Computed values

LAK on r2SCAN geometries predicts that GaP (F-43m) at 6.25% C occupancy of the Ga site (1.5×10²¹ C atoms per cm³) (regularly spaced neutral dopants, constrained to the pristine r2SCAN cell, no SO coupling) (remark: not checked against measurements) has a total moment μ_tot per dopant of 0.66 μ_B, a C magnetic moment of 0.09 μ_B and a magnetic moment on the nearest neighbors of C of 0.15 μ_B.
PBE0-D3(BJ)/SMD//B3LYP-D4 predicts that the aqueous cleavage of the Si-N bond of Si(NHSiH3)(NH2)2-NHSiH3 (a cluster model of silicon nitride) by HF with H3PO4 (3 further explicit waters, etchant at 1 mol/L, its parts already together, associative path) (remark: this method missed its lab check; probably overstates the barrier, as another protonated group would leave first; ωB97M-V's Si-N barriers are far below those from measured etch rates) has a free energy of activation ΔG_act (25 °C, max. rise from reactants or any prior minimum) of 42.7 kJ mol⁻¹ and a log10 of the pseudo-first-order Eyring rate constant per bond in s⁻¹ at 25 °C and 1 mol/L preassociated etchant of 5.3.
r²SCAN predicts that polar orthorhombic (Pca21) Hf0.5Zr0.5O2 with Er on 6.25% of the cation sites and compensating vacancies on 1.56% of the O sites (lattice-matched to the polar phase's (111) plane under +2% biaxial strain, own minimum-energy orientation, cation disorder from a single Hf15Zr15Er2O63 SQS) (remark: not checked against measurements) has a short lattice constant of the pseudocubic cell of 5.110 Å, a median of the three pseudocubic lattice parameters of 5.138 Å and a longest pseudocubic lattice parameter of 5.318 Å.
GGA-PBEsol predicts that a free-standing 1.84 nm thick (110) film of Ni in Fm-3m (15 atomic layers) has a DOS at E_F of 1.64 states/(eV atom).
one-shot HSE06 on r2SCAN+rVV10 orbitals and geometries gives a freestanding (111)-oriented HfO2 thin film 10 cation layers thick, cut from the ferroelectric orthorhombic Pca2_1 phase (c-axis polarization, 45 Å² cell, 4 H2O added to each surface, 1 H⁺ relocated from the positively poled to the negatively poled surface) (remark: not checked against measurements; the lowest empty level may be a vacuum state; some molecules are loosely bound and turn easily; sensitive to the arrangement of H; the k-mesh can miss a band edge) an electron affinity (EA) on the face with positive polarisation charge of 1.87 eV, an electron affinity χ of the negatively poled surface of 0.54 eV and a theoretical band gap (counting any surface states) of 5.07 eV.
HISS gives an Ag-for-Si substitution in zinc blende Si0.5Ge0.5 (ordered compound, not a random alloy, M_tot(q = +1) = 2 μB, M_tot(q = 0) = 1 μB) (remark: the spin is unsure; such barriers missed their lab check, and real ones can be far lower) an E_b (Marcus), hole capture, q = 0 of 0.12 eV.
rev-vdW-DF2 predicts that Mo(N(CH3)2)4 adsorbed on a (110)-oriented, silicon-terminated Mo5Si3 substrate (remark: this method missed its lab check; some starts fell apart, so it may be short-lived) has an adsorption energy ΔE_ads (exothermic negative) of -2.48 eV and an E_f (vs. Mo(s), CH4(g), NH3(g), H2(g)) of 6.72 eV.
r2SCAN+rVV10//rev-vdW-DF2 predicts that N2O on the (110) surface of molybdenum precovered with 4.5 N(CH3)2 species per nm² (simulation cell of 1.12 nm² in the surface plane) (remark: the same calculation in rev-vdW-DF2 missed its lab check on clean surfaces; an adsorbed state may be short-lived; it may split as it lands) has an adsorption energy ΔE_ads (exothermic negative) of -2.58 eV.
transition-state theory with Eckart tunneling on CCSD(T)//ωB97X-D3(BJ) gives the gas-phase conversion of InH2(CH3) to InH3 via protonolysis by H2 with release of CH4 (remark: the same calculation in ωB97M-V missed its lab check on rates; its basis overbinds saddles with such heavy atoms, so the barrier is probably too low) a log10 of the high-pressure-limit rate constant (cm³ molecule⁻¹ s⁻¹) at 100 °C of -32.0, a log10 of the high-pressure-limit rate constant (cm³ molecule⁻¹ s⁻¹) at 200 °C of -28.1, a log10 of the high-pressure-limit rate constant (cm³ molecule⁻¹ s⁻¹) at 300 °C of -25.4 and a log10 of the high-pressure-limit rate constant (cm³ molecule⁻¹ s⁻¹) at 400 °C of -23.4.
r2SCAN molecular dynamics predicts that one impact of a neutral 25 eV Cl atom on p(2×2)-reconstructed Si(100) (initially bare, buckled dimers) after an uptake of 13.5 F atoms nm⁻² (normal incidence, aimed 0.1 Å from the highest Si atom, on a line passing 1.30 Å from F 0.8 Å above the top and 1.50 Å from F 0.6 Å above the top, slab at 0 K, depth measured below the host's highest atom, negative above it) (remark: one trajectory, not a mean) has a depth of the incident particle at 58 fs of -1.30 Å, a depth of the incident particle at 99.3 fs of -1.25 Å, a depth of the incident particle at 140.2 fs of -1.27 Å, a depth of the incident particle at 182 fs of -1.21 Å, a depth of the incident particle at 263.6 fs of -1.13 Å and a depth of the incident particle at 303.8 fs of -1.11 Å.
HSE06 on r2SCAN geometries predicts that an O atom (bonded to 1 In and 2 Ga; 3.11 Å from the defect) at an O vacancy (charge +2; the missing O was bonded to 3 In and 1 Zn; nearest metals Zn at 2.0 Å, In at 2.2 Å, In at 2.6 Å, Zn at 2.8 Å and In at 3.2 Å) in amorphous In-Ga-Zn oxide (In:Ga:Zn = 2:1:2) (remark: such values missed their lab check; a learned potential made the glass) has a C_Q(¹⁷O) of 4.91 MHz.
ωB97X-D3(BJ) gives the gas-phase protolysis SiBr3F + HF → SiBr2F2 + HBr a Δ_rS(298 K, 1 bar) of 6.4 J/(mol K) and a reaction zero-point energy change ΔE_ZPE of -3.7 kJ mol⁻¹.